1. C7H6N4Te [#2]: r²SCAN+D3(BJ) (remark: doubtful) hole conductivity effective mass (directional harmonic mean) 2.813 mₑ